mBEEF predicts that rhombohedral BiAlCdTe (R3m, No. 160) has a calculated electronic band gap of 0.37 eV.
HSE06+BSE gives tetragonal CdSiN₂ (I-42d, No. 122) (under 10 GPa) a n at 589 nm including e–h interaction of 2.333.
PET-OMat-S (machine-learned potential) predicts that Zn2SnPbSb4 (I-4) (at 3 GPa) has a cell volume per atom of 31.3 Å^3/atom.
DFT-r2SCAN gives ScTaO4 (I-4m2) a cell volume per atom of 13.2 Å^3/atom.
DFT-r2SCAN gives tetragonal Al₃AsSb₂ (I-4m2, No. 119) an electron effective mass m* of 0.18 m_e.
MACE-MPA-0 (machine-learned potential) predicts that Sc3GeSe2 (Immm) (+3% uniaxial strain along [100]) (remark: without LO-TO splitting) has a top zone-centre optical mode of 231 cm⁻¹.
DFT-r2SCAN gives Zn2GaAl2 (I4/mmm) a crystal density of 4.806 g/cm³, an average nearest-neighbor distance ⟨d_NN⟩ of 2.585 Å, a unit cell dimension a of 3.903 Å, a unit-cell edge length c of 11.54 Å and an average distance from the Ga site to its 8 nearest neighbors of 3.004 Å.
DFT-PBEsol predicts that hexagonal BiTeF (P6₃mc, No. 186) (under biaxial strain of +1% in the (0001) plane) has a cell volume per atom of 26.9 Å^3/atom.
M06-SX predicts that HgI (I4/mmm) has a calculated min. direct gap of 3.026 eV.
DFT-HSE06 gives orthorhombic BiLiRb₂ (Cmcm, No. 63) (under biaxial strain of -1% in the (001) plane) a calculated electronic band gap of 0.83 eV.
optB88-vdW predicts that trigonal WNbS₃Te (P3m1, No. 156) has an electronic DOS in a window of about ±0.2 eV centered on the Fermi energy of 0.552 states/eV per atom.
DFT-HSE06 predicts that orthorhombic Co₂BaSb₂ (Fmmm, No. 69) has an electronic DOS in a window of about ±0.4 eV centered on the Fermi energy of 0.359 states/eV per atom, a spin polarization near E_F of -11.30 % and a maximum spin magnetic moment on a single atom of 1.817 μ_B.
TASK gives trigonal ZrKCsF₆ (P312, No. 149) (under biaxial strain of -3% in the (10-10) plane) a calculated electronic band gap of 8.79 eV.
DFT-HSE06 gives cubic CuRu₂Ta (Fm-3m, No. 225) (in the TaRu₂Al lattice) an electronic DOS in a window of about ±0.2 eV centered on the Fermi energy of 1.055 states/eV per atom and an avg. Fermi velocity v_F of 3.244 10⁵ m/s.
DFT-PBEsol predicts that Bi2ScO4F (C2/m) has an electron effective mass m* of 0.39 m_e.
BEEF-vdW predicts that rhombohedral Pb₂Si₃ (R-3m, No. 166) has a calculated electronic band gap of 0.00 eV.